DFT results

| Crystal | Symmetry | Case | Method | Remark | Surface energy [J m⁻²] |
|---|---|---|---|---|---|
| hexagonal ScInS2 | P63/mmc, no. 194 | (11-20) surface, t_film = 3.7 Å | hybrid DFT (HSE06) | - | 0.40 |
| GePbC | P-3m1 | (11-20) surface, 3.9 Å film | PET-MAD-S 1.6 (machine-learned potential) | - | 0.89 |
| rhombohedral Au4In2Sb | R-3m, no. 166 | (11-20) surface, t_film = 5.4 Å | hybrid DFT (HSE06) | doubtful: it includes the strain energy of another functional's geometry | 0.50 |
| trigonal GaBAs2 | P3m1, no. 156 | (11-20) surface, t_film = 7.3 Å | DFT-PBEsol | - | 0.48 |
| BaAu | Pnma | (100) surface, 16.5 Å film | MACE-MPA-0 (machine-learned potential) | - | 0.39 |
| monoclinic K2AgAuS2 | C2/m, no. 12 | (010) surface, t_film = 9.5 Å | PET-MAD-S 1.6 (machine-learned potential) | - | 0.21 |
| monoclinic Mg2Cd2S3Se | Cm, no. 8 | (010) surface, t_film = 6.2 Å | PBEsol+D3(BJ) | doubtful: it includes the strain energy of another functional's geometry | 0.69 |
| SrPdAgAs2 | P4/nmm | (100) surface, 8.8 Å film | hybrid DFT (HSE06) | doubtful: it includes the strain energy of another functional's geometry | 0.80 |